DFT results

A (110) slab of IrMgRuSn in F4̄3m, No. 216 (8.9 Å film) was studied in LDA (remark: doubtful: it includes the strain energy of another functional's geometry), where its specific surface energy equals 2.13 J/m^2. A neutral Sc interstitial in AcO₆ScTe in P312, No. 149 (27-atom cell) was studied in PBEsol, where its net spin magnetisation per cell equals 1 μB and its largest local spin magnetic moment μ_spin equals 0.154 μB. Ga6PAs5 in C2 was studied in PBE0-1/3, where its average volume per atom equals 22.2 Å^3/atom. Within HSE06, an As substitutional on Sn in CaGaIrSn in Cmc2₁, No. 36 (1 in 8) is found to have a N(E) within ~0.4 eV of EF of 0.349 states/eV per atom. A neutral Ga interstitial in CaGaGePd₂ in P4/nmm, No. 129 (30-atom cell, from the pure elements) was studied in r2SCAN+SOC (remark: doubtful: it includes the strain energy of another functional's geometry), where its E_f equals 1.55 eV. Within r2SCAN, a (112̄0) slab of AgGeSc in P6̄m2, No. 187 (4.3 Å film) is found to have a work function Φ of 4.17 eV. A (100) slab of AsF₂OSbSr₂Ti₂ in I4mm, No. 107 (4.0 Å film) was studied in r2SCAN, where its ionization energy equals 3.26 eV. Within HSE06, a neutral Sc-on-In antisite (site 2 of 2) in In₃Sc₁₂Ti in P4/mmm, No. 123 (32-atom cell, from the pure elements) (remark: doubtful: it includes the strain energy of another functional's geometry) is found to have an E_f of 1.76 eV. A (112̄0) slab of MnNiSn in P6₃/mmc, No. 194 (8.6 Å film) was studied in HSE06, where its magnetic moment equals 1.61 μB per atom. Mg2CdSe2Te in Cm was studied in r2SCAN, where its unit cell dimension a equals 7.525 angstrom, its b-axis lattice constant equals 13.13 angstrom and its cell length c equals 7.085 angstrom. Within AM05, a B substitutional on C (next to 1 Si and 3 W) in C₄NbSi₂W in P3m1, No. 156 (1 in 16) (remark: doubtful: it includes the strain energy of another functional's geometry) is found to have a ΔE_sub of 0.54 eV. Within HSE06, the (10-10) surface of Ca2Ag in P-62m (7.1 Å film) (remark: doubtful: it includes the strain energy of another functional's geometry) is found to have a specific surface energy of 0.54 J/m^2. A neutral Se-site vacancy (site 3 of 5) in Se₁₀Ti₄Zr in P3̄m1, No. 164 (45-atom cell) was studied in BEEF-vdW, where its N(E) within ~0.4 eV of EF equals 0.457 states/eV per atom. An In substitutional on Mg (site 2 of 3) in Ag₂BaMg₆ in P4/mmm, No. 123 (8.33% In) was studied in r2SCAN (remark: doubtful: the k-mesh, or the interpolation on it, may be too coarse), where its unit cell dimension a equals 4.530 angstrom and its cell length c equals 10.89 angstrom. Within MACE-MPA-0 (machine-learned potential), Sc2RuSn in P4/mmm is found to have an average volume per atom of 19.7 Å^3/atom. Within LDA, a neutral Se vacancy in MgPb3S3Se in R3m (32-atom cell, from the pure elements) (remark: doubtful: it includes the strain energy of another functional's geometry) is found to have an E_f of 2.34 eV. A neutral B interstitial defect in Co₂CuY₅ in Fmmm, No. 69 (32-atom cell) was studied in PBEsol (remark: doubtful: it relaxed to a cell whose proportions differ from the given one's by over 8%), where its N(E) within ~0.4 eV of EF equals 1.022 states/eV per atom. Within HSE06, a (110) slab of Cd₂MgSe₃ in C2/m, No. 12 (11.2 Å film) is found to have an average nearest-neighbor distance ⟨dNN⟩ of 2.650 angstrom, a slab thickness between the outermost nuclei of 10.46 angstrom and a minimum interatomic distance of 2.493 angstrom. C₆Nb₂Ta₃V in C2/m, No. 12 was studied in HSE06 (remark: doubtful: it includes the strain energy of another functional's geometry), where its ΔEf equals -0.67 eV/atom. Within PBEsol, HgMg₂S₅Zn₂ in Cm, No. 8 is found to have a theoretical max. energy gap near EF of 1.136 eV and a theoretical HOMO-LUMO energy gap ΔEHL of 1.136 eV. Within HISS, a Br substitutional on Se (next to 1 Cu and 2 Sc) in BaCuScSe₃ in P2₁/m, No. 11 (1 in 12) is found to have a theoretical max. energy gap near EF of 1.253 eV and a theoretical HOMO-LUMO energy gap ΔEHL of 0.000 eV. A P substitutional on Te in Sc₇Te in Cmcm, No. 63 (1 in 4) was studied in HSE06 (remark: doubtful: it includes the strain energy of another functional's geometry), where its ΔE_sub equals -0.47 eV. Within PET-MAD-S 1.6 (machine-learned potential), C₂NY₆ in C2/m, No. 12 is found to have a ΔEf of -0.75 eV/atom. Within HSE06, a (0001) slab of BaMo₃Te₃ in P6₃/m, No. 176 (11.4 Å film) (remark: doubtful: it includes the strain energy of another functional's geometry) is found to have a specific surface energy of 0.75 J/m^2. Within r2SCAN, CaPtSi in P2₁3, No. 198 is found to have a Hill-averaged Poisson ratio of 0.391, a vL (polycrystal) of 4.194 km s⁻¹, a transverse acoustic velocity vT in polycrystalline form of 1.771 km s⁻¹ and a ΘD (elastic) of 215.2 K. A Ni substitutional on Zn in orthorhombic zinc silicon nitride (1 in 8) was studied in MACE-MPA-0 (machine-learned potential), where its ΔE_sub equals 1.99 eV. Within SCAN+rVV10, a Sc substitutional on Ga in zinc blende gallium(III) phosphide (1 in 16) is found to have a theoretical max. energy gap near EF of 1.712 eV and a theoretical HOMO-LUMO energy gap ΔEHL of 1.712 eV. When undoped GaP (sphalerite, F-43m) is measured, the band gap is 2.24 eV (298 K). Ca₃ClPS₂Zn in Immm, No. 71 was studied in r2SCAN (remark: doubtful: the cell and its end members may not have kept one structure), where its mixing energy relative to Ca₄PS₂Cl and Zn₄PS₂Cl in the I4/mmm structure equals 58.28 meV per atom. Within r2SCAN, Ga₄InN₆Y in Cm, No. 8 (remark: doubtful: it includes the strain energy of another functional's geometry) is found to have a ΔEf of -0.68 eV/atom. NiAs-type cobalt monoantimonide was studied in HISS, where its N(E) within ~0.4 eV of EF equals 0.478 states/eV per atom. Ga₄SSe₃ in Cm, No. 8 was studied in HSE06@PBE, where its theoretical bandgap equals 1.89 eV. Within AM05, Ti substituting for Nb in NbVSb4 in Cm (1 in 6) is found to have a N(E) within ~0.4 eV of EF of 0.420 states/eV per atom.